Relaxed structures from a DFT study of these cases:
- an O vacancy with added H near the interface of orthorhombic Hf0.5Zr0.5O2(100) on amorphous SiO2
- an O vacancy near the interface of orthorhombic Hf0.5Zr0.5O2(100) on amorphous SiO2

They can include metastable forms and reference structures, such as a clean host or a free molecule. Learned potentials proposed many of the starting structures, and made any amorphous part.

A periodic cell (HHf25O173Si37Zr25, charge -1), relaxed in r2SCAN:
261
Lattice="11.3069 0 0 0.0483 11.343 0 0 0 25.8547" pbc="T T T"
O 9.701 7.998 0.01
O 11.208 10.257 0.034
O 6.731 1.073 0.155
O 2.882 6.008 0.164
O 4.95 7.65 0.227
O 7.271 8.845 0.244
O 9.313 1.883 0.271
O 0.362 6.789 0.302
O 4.892 4.138 0.405
O 2.461 10.925 0.372
Zr 9.119 4.132 0.939
Zr 2.417 1.851 0.957
Hf 1.099 4.991 0.976
Hf 3.567 9.317 1.101
Zr 11.329 8.599 1.205
Zr 4.646 5.855 1.319
Zr 6.84 10.697 1.277
Hf 10.472 0.609 1.429
Hf 5.911 2.792 1.364
Hf 8.242 7.412 1.403
O 8.805 10.747 1.722
O 4.256 1.603 1.758
O 10.921 3.683 1.811
O 6.595 6.222 1.889
O 1.894 8.432 1.897
O 0.95 1.09 2.444
O 7.694 3.33 2.419
O 2.024 3.42 2.434
O 5.328 10.077 2.406
O 9.925 7.93 2.549
O 8.915 5.616 2.558
O 6.487 1.029 2.731
O 3.198 5.593 2.674
O 4.204 7.887 2.668
O 11.044 10.239 2.681
O 0.704 6.116 2.924
O 5.289 4.046 3.016
O 7.495 8.682 2.956
O 3.025 10.709 2.999
O 9.798 1.624 3.091
Zr 4.607 0.518 3.614
Zr 0.256 2.862 3.619
Zr 7.091 5.13 3.653
Zr 2.482 7.328 3.689
Zr 9.273 9.699 3.727
Hf 7.963 1.822 4.01
Hf 3.413 4.086 4.034
Hf 10.321 6.312 4.016
Hf 5.655 8.591 4
Hf 1.27 10.884 3.973
O 3.458 1.972 4.413
O 10.314 4.245 4.496
O 1.259 8.8 4.489
O 8.11 11.127 4.51
O 5.873 6.505 4.579
O 0.514 1.282 5.008
O 7.311 3.564 5.046
O 9.619 8.104 5.032
O 5.086 10.364 5.014
O 1.661 3.559 5.232
O 2.767 5.816 5.163
O 8.471 5.872 5.195
O 3.97 8.102 5.243
O 6.199 1.333 5.31
O 10.727 10.394 5.258
O 7.021 8.877 5.639
O 9.178 2.036 5.744
O 0.198 6.511 5.718
O 2.479 11.072 5.701
O 4.578 4.152 5.759
Zr 2.326 1.796 6.278
Zr 9.082 4.124 6.286
Zr 0.074 8.633 6.258
Zr 6.857 10.933 6.291
Zr 4.774 6.223 6.417
Hf 10.376 0.649 6.58
Hf 8.087 7.487 6.625
Hf 3.65 9.641 6.581
Hf 5.896 2.922 6.653
Hf 1.396 5.137 6.667
O 10.935 3.983 7.15
O 1.915 8.534 7.12
O 8.704 10.87 7.149
O 4.143 1.711 7.15
O 0.828 1.133 7.581
O 5.396 10.208 7.609
O 9.905 7.974 7.654
O 7.677 3.392 7.786
O 3.205 5.577 7.802
O 8.762 5.726 7.784
O 11.064 10.23 7.81
O 4.225 7.976 7.883
O 6.528 1.147 7.979
O 1.957 3.381 7.951
O 7.566 8.682 8.321
O 9.77 1.72 8.43
O 0.759 6.251 8.351
O 3.055 10.805 8.364
O 5.222 3.689 8.648
Zr 6.906 5.28 8.711
Zr 4.716 0.62 8.93
Zr 0.116 2.889 8.933
Zr 2.489 7.443 8.886
Zr 9.259 9.795 8.867
Hf 1.221 10.856 9.135
Hf 10.189 6.456 9.176
Hf 5.726 8.639 9.21
Hf 7.934 1.947 9.369
H 5.558 3.222 9.434
Hf 3.233 4.078 9.436
O 5.596 6.538 9.632
O 1.206 8.795 9.655
O 10.272 4.379 9.797
O 3.473 1.951 9.983
O 8.285 11.296 9.989
O 0.645 1.24 10.103
O 9.608 8.218 10.238
O 5.191 10.439 10.184
O 2.653 5.872 10.333
O 8.438 6.044 10.397
O 10.727 10.434 10.368
O 7.251 3.734 10.46
O 6.141 1.489 10.615
O 1.564 3.59 10.648
O 3.885 8.206 10.575
O 6.991 8.928 10.936
O 11.279 6.586 11.02
O 9.168 2.238 11.132
O 4.574 4.27 11.092
O 2.268 10.84 11.148
Zr 0.125 8.712 11.444
Zr 2.171 1.551 11.527
Zr 8.994 4.333 11.47
Zr 4.442 6.403 11.462
Zr 6.721 10.953 11.639
Hf 9.961 0.439 11.675
Hf 8.249 7.593 11.823
Hf 1.189 5.333 11.905
O 6.378 6.399 12.144
Hf 5.896 3.077 12.156
O 1.801 8.226 12.316
Hf 3.35 9.478 12.306
O 10.842 4.037 12.52
O 0.244 1.515 12.613
O 8.439 11.111 12.59
O 2.991 5.835 12.887
O 9.897 8.214 12.898
O 3.47 1.058 12.994
O 8.769 5.845 13.002
O 10.968 10.371 12.958
O 6.088 1.287 13.14
O 5.139 10.418 13.062
O 4.613 7.765 13.201
O 1.877 3.313 13.286
O 7.45 3.833 13.274
Si 0.259 2.909 13.405
O 7.29 8.322 13.531
O 4.538 3.468 13.64
Si 6.112 7.27 13.562
Si 4.789 0.528 13.778
O 0.771 5.901 13.83
Si 10.334 9.315 14.026
Si 7.815 5.189 14.159
O 2.708 9.878 14.182
Si 3.142 3.536 14.407
Si 2.26 6.149 14.369
O 6.49 6.061 14.622
O 0.299 8.764 14.847
O 11.03 2.723 14.872
O 9.197 9.634 15.137
O 2.85 4.9 15.224
O 2.525 7.47 15.239
Si 1.874 8.96 15.195
O 4.76 0.681 15.411
O 2.848 2.363 15.495
O 8.698 5.017 15.502
O 0.364 0.317 15.97
Si 11.068 1.793 16.188
Si 4.098 1.838 16.369
O 5.056 3.158 16.547
O 9.523 7.384 16.471
O 9.516 1.592 16.598
Si 9.213 8.975 16.63
Si 9.415 5.795 16.737
O 1.79 9.585 16.714
O 10.811 5.037 17.065
Si 0.547 10.526 17.147
O 0.55 2.652 17.31
O 7.5 3.085 17.328
O 7.785 9.171 17.43
O 10.446 9.721 17.4
Si 6.038 3.587 17.756
O 3.679 1.4 17.882
Si 8.705 2.178 17.86
Si 11.09 3.826 18.121
O 8.637 5.585 18.124
O 6.094 5.165 18.153
O 0.796 0.028 18.502
O 8.091 0.939 18.681
O 9.741 3.105 18.707
Si 7.075 8.927 18.896
Si 7.334 5.819 19.011
O 5.568 2.752 19.057
O 5.462 9.073 19.187
Si 4.257 1.852 19.348
O 0.671 4.336 19.343
O 7.307 7.392 19.297
O 1.286 6.91 19.686
O 7.792 9.961 19.913
Si 8.446 0.066 19.989
O 0.573 9.386 20.044
Si 0.317 10.963 19.976
O 4.72 0.539 20.142
O 10.067 11.243 20.123
O 3.297 2.666 20.39
O 7.469 5.071 20.43
Si 1.171 5.446 20.373
O 3.092 8.736 20.423
Si 1.554 8.247 20.57
Si 4.699 8.802 20.617
O 2.644 5.108 20.912
O 0.995 0.445 21.139
O 5.084 4.365 21.212
O 7.963 0.892 21.264
Si 3.57 3.912 21.432
O 5.205 7.449 21.354
Si 4.693 0.171 21.725
Si 6.585 4.623 21.705
O 0.195 5.535 21.665
O 5.08 9.945 21.706
O 1.059 7.962 22.089
O 7.227 3.264 22.269
O 3.262 0.424 22.364
Si 7.236 1.669 22.442
Si 1.692 0.661 22.568
O 5.74 1.072 22.561
O 6.506 5.776 22.841
Si 0.461 6.637 22.835
Si 5.47 7.027 22.903
O 3.366 3.681 23.026
O 1.391 2.143 23.144
O 4.093 6.681 23.654
O 10.406 6.785 23.68
O 6.174 8.229 23.75
O 1.236 10.922 23.671
O 8.095 1.398 23.787
O 1.631 6.227 23.85
Si 2.5 2.861 24.137
Si 2.835 6.956 24.68
O 3.305 1.737 24.951
O 2.667 8.486 25.168
Si 7.93 1.907 25.289
Si 10.197 6.459 25.275
Si 5.882 8.683 25.26
Si 1.153 11.095 25.264
O 1.869 3.595 25.488
O 10.691 4.814 25.524
O 7.442 3.413 25.631
O 5.213 10.11 25.636
O 0.596 1.222 25.77
O 8.638 5.913 25.803

A periodic cell (HHf25O173Si37Zr25, charge +3), relaxed in HSE06:
261
Lattice="11.3069 0 0 0.0483 11.343 0 0 0 25.8547" pbc="T T T"
O 8.62 5.925 0.017
O 9.664 8.016 0.01
O 11.188 10.305 0.036
O 6.736 1.097 0.178
O 2.857 6.034 0.204
O 4.949 7.671 0.221
O 9.302 1.909 0.295
O 0.296 6.783 0.334
O 7.255 8.857 0.298
O 2.449 10.943 0.363
O 4.912 4.166 0.458
Zr 2.443 1.857 0.923
Zr 9.113 4.131 0.94
Hf 1.062 4.963 0.87
Hf 3.555 9.304 0.996
Zr 11.289 8.626 1.148
Zr 4.647 5.892 1.283
Zr 6.835 10.725 1.262
Hf 10.481 0.634 1.416
Hf 5.935 2.799 1.378
Hf 8.24 7.426 1.434
O 4.258 1.636 1.81
O 10.91 3.732 1.845
O 8.796 10.757 1.763
O 1.859 8.485 1.882
O 6.536 6.308 2.032
O 2.042 3.453 2.433
O 0.945 1.128 2.463
O 7.704 3.371 2.464
O 9.94 7.955 2.547
O 5.383 10.129 2.458
O 8.877 5.634 2.608
O 4.198 7.97 2.647
O 6.506 1.061 2.749
O 3.325 5.641 2.749
O 11.058 10.262 2.667
O 0.757 6.142 2.933
O 7.531 8.687 3.041
O 3.041 10.77 3.048
O 9.802 1.641 3.115
O 5.332 4.025 3.075
Zr 2.43 7.388 3.545
Zr 4.617 0.531 3.606
Zr 0.277 2.867 3.596
Zr 7.059 5.13 3.668
Zr 9.291 9.761 3.677
Hf 7.965 1.838 4.013
Hf 3.435 4.061 4.002
Hf 10.361 6.286 3.965
Hf 5.673 8.622 3.979
Hf 1.276 10.915 3.963
O 3.514 1.997 4.491
O 10.36 4.246 4.54
O 1.265 8.821 4.496
O 8.126 11.141 4.557
O 5.979 6.576 4.838
O 0.525 1.307 5.037
O 9.634 8.125 5.006
O 7.301 3.587 5.104
O 2.715 5.861 5.146
O 5.102 10.353 5.063
O 1.688 3.573 5.247
O 8.523 5.837 5.233
O 3.91 8.116 5.189
O 6.188 1.326 5.336
O 10.734 10.397 5.262
O 4.685 4.314 5.726
O 0.174 6.554 5.714
O 7.011 8.878 5.738
O 2.487 11.103 5.729
O 9.178 2.049 5.777
Zr 4.354 6.366 6.199
Zr 0.137 8.652 6.237
Zr 2.315 1.815 6.286
Zr 9.082 4.068 6.292
Zr 6.874 10.946 6.29
Hf 8.289 7.506 6.407
Hf 10.396 0.639 6.589
Hf 3.677 9.708 6.601
Hf 5.855 2.893 6.668
Hf 1.294 5.136 6.669
O 1.966 8.563 7.116
O 4.135 1.798 7.238
O 10.857 4.094 7.245
O 8.69 10.806 7.197
O 0.834 1.157 7.598
O 9.909 7.973 7.599
O 3.078 5.658 7.693
O 5.454 10.233 7.71
O 7.632 3.453 7.778
O 8.401 5.877 7.832
O 4.312 7.936 7.771
O 11.088 10.241 7.812
O 1.936 3.412 7.945
O 6.531 1.185 7.979
O 5.238 4.09 8.348
O 0.722 6.306 8.347
O 7.499 8.449 8.311
O 9.79 1.732 8.422
O 3.109 10.818 8.367
Zr 2.476 7.438 8.859
Zr 9.347 9.808 8.887
Zr 4.769 0.666 8.996
Zr 0.169 2.873 8.982
H 7.8 7.814 8.973
Zr 6.914 5.076 9.125
Hf 10.175 6.381 9.172
Hf 1.269 10.844 9.161
Hf 3.393 4.042 9.341
Hf 5.571 8.769 9.322
Hf 7.977 1.88 9.378
O 5.773 6.642 9.533
O 1.208 8.783 9.626
O 10.261 4.354 9.817
O 3.56 2.002 10.012
O 8.317 11.251 9.954
O 0.661 1.229 10.113
O 2.728 5.826 10.237
O 9.553 8.153 10.158
O 5.084 10.497 10.325
O 3.887 8.183 10.441
O 10.743 10.388 10.364
O 7.333 3.648 10.49
O 8.427 5.946 10.455
O 6.216 1.427 10.63
O 1.61 3.558 10.624
O 6.997 8.947 10.857
O 4.752 4.355 10.966
O 11.29 6.557 10.975
O 2.255 10.859 11.111
O 9.203 2.198 11.16
Zr 4.434 6.411 11.418
Zr 0.156 8.657 11.445
Zr 2.188 1.556 11.543
Zr 9.067 4.27 11.579
Hf 10.018 0.401 11.711
Zr 6.735 10.941 11.715
Hf 8.232 7.572 11.844
Hf 1.232 5.285 11.853
O 6.362 6.424 12.097
Hf 5.904 3.034 12.152
O 1.86 8.242 12.221
Hf 3.357 9.566 12.362
O 10.886 3.994 12.527
O 0.293 1.486 12.614
O 8.462 11.102 12.579
O 3.031 5.818 12.806
O 9.894 8.194 12.846
O 10.984 10.311 12.943
O 3.486 0.923 12.955
O 8.753 5.831 13.013
O 6.089 1.263 13.143
O 4.598 7.793 13.1
O 5.204 10.381 13.134
O 7.438 3.841 13.239
O 1.901 3.273 13.27
Si 0.294 2.866 13.441
O 4.498 3.411 13.522
Si 6.08 7.285 13.523
O 7.26 8.338 13.468
O 0.83 5.874 13.747
Si 4.809 0.498 13.82
Si 10.342 9.259 14.028
Si 7.779 5.192 14.176
O 2.676 9.871 14.171
Si 2.305 6.133 14.314
Si 3.162 3.503 14.399
O 6.44 6.073 14.564
O 0.322 8.669 14.777
O 11.028 2.663 14.875
O 9.208 9.572 15.122
O 2.91 4.894 15.156
O 2.577 7.455 15.163
Si 1.868 8.918 15.193
O 4.765 0.677 15.427
O 2.869 2.338 15.469
O 8.633 5.016 15.512
O 0.349 0.281 15.99
Si 11.042 1.75 16.221
Si 4.1 1.834 16.395
O 5.04 3.162 16.532
O 9.508 7.35 16.451
O 9.487 1.564 16.595
Si 9.203 8.935 16.642
O 1.772 9.534 16.69
Si 9.389 5.772 16.757
O 10.775 4.988 17.035
Si 0.544 10.484 17.161
O 0.525 2.625 17.319
O 7.474 3.062 17.304
O 7.783 9.147 17.43
O 10.453 9.669 17.381
Si 6.027 3.586 17.754
O 3.663 1.391 17.885
Si 8.67 2.156 17.857
Si 11.054 3.802 18.124
O 8.628 5.575 18.143
O 6.094 5.157 18.15
O 0.872 11.296 18.515
O 8.052 0.932 18.687
O 9.707 3.083 18.694
Si 7.067 8.918 18.905
O 5.542 2.75 19.043
Si 7.321 5.814 19.026
O 5.454 9.063 19.191
O 0.623 4.33 19.341
O 7.294 7.384 19.303
Si 4.244 1.847 19.352
O 1.233 6.896 19.701
O 7.785 9.956 19.911
Si 8.438 0.06 19.985
Si 0.303 10.936 19.986
O 0.53 9.364 20.122
O 10.062 11.254 20.077
O 4.707 0.541 20.151
O 3.28 2.661 20.384
O 7.452 5.069 20.444
Si 1.129 5.429 20.375
O 3.068 8.706 20.399
Si 1.536 8.222 20.582
Si 4.67 8.789 20.605
O 2.603 5.095 20.912
O 0.982 0.439 21.136
O 5.061 4.374 21.204
O 7.99 0.883 21.277
Si 3.552 3.913 21.405
O 5.173 7.445 21.367
Si 4.683 0.157 21.724
Si 6.561 4.615 21.705
O 0.173 5.506 21.689
O 5.026 9.927 21.707
O 1.099 7.915 22.122
O 7.185 3.25 22.279
O 3.263 0.441 22.387
Si 7.23 1.656 22.428
Si 1.689 0.65 22.547
O 5.754 1.022 22.569
Si 0.445 6.612 22.838
O 6.473 5.76 22.857
Si 5.458 7.02 22.896
O 3.357 3.676 23.01
O 1.384 2.115 23.17
O 4.084 6.694 23.687
O 10.389 6.786 23.693
O 1.231 10.921 23.672
O 8.087 1.415 23.795
O 6.184 8.213 23.76
O 1.583 6.201 23.912
Si 2.508 2.85 24.101
Si 2.813 6.941 24.67
O 3.326 1.769 24.978
O 2.644 8.472 25.183
Si 5.902 8.688 25.248
Si 1.141 11.126 25.245
Si 7.928 1.927 25.28
Si 10.156 6.468 25.268
O 1.867 3.587 25.466
O 10.642 4.806 25.51
O 7.441 3.424 25.677
O 5.225 10.113 25.653
O 0.605 1.247 25.796

A periodic cell (HHf25O173Si37Zr25, charge +2, net moment 1 μB), relaxed in HSE06:
261
Lattice="11.3069 0 0 0.0483 11.343 0 0 0 25.8547" pbc="T T T"
O 8.64 5.91 0.001
O 9.684 7.999 0.017
O 11.201 10.279 0.047
O 6.743 1.082 0.176
O 2.87 6.014 0.184
O 4.949 7.664 0.237
O 9.31 1.892 0.288
O 0.323 6.775 0.333
O 7.262 8.848 0.291
O 4.906 4.143 0.435
O 2.457 10.93 0.376
Zr 2.439 1.844 0.936
Zr 9.12 4.123 0.941
Hf 1.082 4.958 0.902
Hf 3.563 9.297 1.036
Zr 11.306 8.606 1.172
Zr 4.651 5.863 1.286
Zr 6.837 10.711 1.27
Hf 10.48 0.616 1.425
Hf 5.932 2.787 1.369
Hf 8.244 7.409 1.421
O 4.259 1.619 1.8
O 10.914 3.716 1.844
O 8.797 10.745 1.766
O 6.571 6.249 1.942
O 1.87 8.463 1.899
O 7.704 3.345 2.445
O 2.037 3.433 2.436
O 5.367 10.111 2.444
O 0.946 1.11 2.463
O 8.891 5.621 2.599
O 9.939 7.942 2.555
O 6.5 1.042 2.749
O 3.281 5.618 2.71
O 4.193 7.947 2.671
O 11.055 10.246 2.678
O 0.748 6.137 2.942
O 5.322 4.033 3.042
O 7.523 8.671 3.028
O 3.04 10.755 3.044
O 9.805 1.628 3.113
Zr 4.615 0.524 3.612
Zr 0.277 2.858 3.601
Zr 7.062 5.119 3.649
Zr 2.443 7.356 3.59
Zr 9.288 9.733 3.691
Hf 7.965 1.825 4.014
Hf 3.441 4.075 4.013
Hf 10.352 6.285 3.979
Hf 5.673 8.607 3.984
Hf 1.277 10.899 3.971
O 3.518 1.997 4.477
O 10.358 4.244 4.529
O 1.27 8.81 4.503
O 5.914 6.559 4.646
O 8.117 11.115 4.555
O 0.527 1.295 5.032
O 9.609 8.105 5.026
O 7.316 3.574 5.074
O 2.767 5.839 5.146
O 5.101 10.355 5.063
O 1.692 3.566 5.237
O 8.499 5.827 5.227
O 3.942 8.103 5.241
O 6.199 1.321 5.337
O 10.731 10.386 5.267
O 4.694 4.29 5.727
O 0.192 6.547 5.713
O 2.491 11.098 5.724
O 9.183 2.037 5.768
O 6.981 8.835 5.761
Zr 0.124 8.643 6.246
Zr 2.325 1.81 6.281
Zr 9.102 4.072 6.292
Zr 4.49 6.363 6.252
Zr 6.868 10.935 6.293
Hf 8.249 7.453 6.459
Hf 10.398 0.643 6.589
Hf 3.679 9.703 6.61
Hf 5.867 2.904 6.663
Hf 1.347 5.137 6.658
O 1.952 8.581 7.125
O 4.144 1.761 7.21
O 10.907 4.049 7.204
O 8.686 10.807 7.199
O 0.84 1.16 7.59
O 9.902 7.995 7.615
O 7.641 3.45 7.742
O 3.124 5.665 7.7
O 5.459 10.23 7.715
O 8.595 5.81 7.838
O 4.291 7.964 7.819
O 11.088 10.251 7.815
O 1.968 3.413 7.94
O 6.542 1.176 7.976
O 0.741 6.3 8.334
O 9.79 1.746 8.419
O 5.236 3.97 8.419
O 7.506 8.43 8.364
O 3.112 10.825 8.374
Zr 2.479 7.441 8.862
Zr 9.352 9.828 8.888
Zr 4.768 0.685 8.982
Zr 0.177 2.89 8.959
Zr 6.906 5.154 8.998
H 7.84 7.868 9.075
Hf 10.197 6.412 9.169
Hf 1.272 10.849 9.157
Hf 5.56 8.772 9.339
Hf 7.961 1.922 9.361
Hf 3.4 4.051 9.356
O 5.72 6.636 9.599
O 1.203 8.785 9.634
O 10.281 4.375 9.81
O 3.549 1.995 10.017
O 8.333 11.28 9.975
O 0.668 1.241 10.096
O 2.718 5.846 10.25
O 9.556 8.183 10.176
O 5.09 10.517 10.319
O 7.312 3.702 10.429
O 8.406 5.992 10.416
O 10.748 10.409 10.362
O 3.878 8.214 10.487
O 6.218 1.455 10.622
O 1.603 3.567 10.624
O 6.989 8.963 10.881
O 4.694 4.353 11.019
O 11.291 6.579 10.991
O 9.173 2.229 11.149
O 2.244 10.862 11.115
Zr 4.432 6.422 11.435
Zr 0.15 8.68 11.45
Zr 2.174 1.565 11.534
Zr 9.043 4.299 11.524
Hf 9.98 0.423 11.689
Zr 6.727 10.97 11.707
Hf 1.22 5.292 11.852
Hf 8.226 7.586 11.85
Hf 5.895 3.059 12.123
O 6.36 6.432 12.12
O 1.843 8.267 12.252
Hf 3.35 9.576 12.362
O 10.862 4.011 12.514
O 0.264 1.502 12.592
O 8.445 11.13 12.595
O 3.009 5.832 12.819
O 9.889 8.21 12.856
O 10.962 10.339 12.939
O 3.46 0.921 12.961
O 8.753 5.84 12.994
O 6.068 1.282 13.125
O 4.594 7.793 13.133
O 5.199 10.395 13.13
O 7.429 3.853 13.221
O 1.883 3.277 13.267
Si 0.269 2.881 13.419
O 4.492 3.404 13.534
Si 6.08 7.29 13.542
O 7.263 8.339 13.491
Si 4.796 0.513 13.809
O 0.807 5.874 13.757
Si 10.33 9.287 14.024
Si 7.783 5.196 14.156
O 2.686 9.875 14.19
Si 2.281 6.137 14.32
Si 3.148 3.507 14.39
O 6.451 6.074 14.58
O 0.308 8.707 14.788
O 11.015 2.671 14.861
O 9.197 9.594 15.124
O 2.892 4.895 15.157
O 2.543 7.455 15.182
Si 1.86 8.929 15.198
O 4.762 0.69 15.42
O 2.856 2.347 15.471
O 8.648 5.018 15.491
O 0.341 0.291 15.987
Si 11.037 1.763 16.206
Si 4.092 1.841 16.387
O 9.501 7.36 16.446
O 5.034 3.168 16.535
O 9.483 1.577 16.591
Si 9.196 8.947 16.635
Si 9.384 5.779 16.74
O 1.762 9.545 16.7
O 10.774 5.007 17.037
Si 0.532 10.496 17.159
O 0.52 2.639 17.304
O 7.47 3.067 17.311
O 7.775 9.151 17.427
O 10.44 9.682 17.384
Si 6.02 3.588 17.754
O 3.661 1.397 17.881
Si 8.672 2.164 17.856
Si 11.055 3.813 18.115
O 8.614 5.578 18.123
O 6.082 5.161 18.151
O 0.851 11.319 18.512
O 8.067 0.935 18.688
O 9.709 3.094 18.691
Si 7.063 8.919 18.9
O 5.539 2.752 19.045
Si 7.316 5.815 19.017
O 5.451 9.062 19.19
Si 4.24 1.847 19.349
O 0.628 4.333 19.335
O 7.295 7.386 19.299
O 1.25 6.894 19.694
O 7.78 9.959 19.907
Si 8.438 0.059 19.987
Si 0.302 10.936 19.985
O 4.703 0.539 20.145
O 0.544 9.363 20.087
O 10.059 11.239 20.1
O 3.28 2.658 20.386
O 7.447 5.067 20.435
Si 1.138 5.429 20.371
O 3.074 8.707 20.408
Si 1.539 8.223 20.574
Si 4.676 8.79 20.609
O 2.608 5.089 20.911
O 0.981 0.423 21.145
O 5.061 4.365 21.216
O 7.981 0.883 21.274
Si 3.551 3.905 21.415
O 5.184 7.449 21.368
Si 4.682 0.161 21.721
Si 6.564 4.615 21.704
O 0.178 5.513 21.68
O 5.037 9.932 21.705
O 1.078 7.929 22.106
O 7.197 3.253 22.274
O 3.26 0.435 22.382
Si 7.229 1.659 22.43
Si 1.687 0.64 22.559
O 5.748 1.036 22.561
O 6.484 5.763 22.85
Si 0.45 6.618 22.834
Si 5.465 7.022 22.901
O 3.348 3.667 23.015
O 1.378 2.108 23.171
O 4.092 6.694 23.683
O 10.398 6.777 23.694
O 1.239 10.909 23.682
O 8.085 1.407 23.792
O 6.185 8.212 23.767
O 1.601 6.216 23.888
Si 2.5 2.84 24.114
Si 2.822 6.943 24.674
O 3.315 1.75 24.976
O 2.654 8.469 25.192
Si 7.935 1.914 25.283
Si 10.18 6.454 25.274
Si 5.898 8.68 25.261
Si 1.151 11.106 25.259
O 1.867 3.576 25.478
O 10.666 4.798 25.521
O 7.449 3.413 25.666
O 5.227 10.106 25.658
O 0.606 1.227 25.798
